Calculated properties

compound & theory & remark & bond dissociation energy (BDE) at 0 K [eV] \\
\hline
gas-phase dissociation SnCl4(OMe2) → SnCl3(OMe2) + Cl & ωB97M-V//ωB97X-D3(BJ) & not checked against measurements & 3.48 \\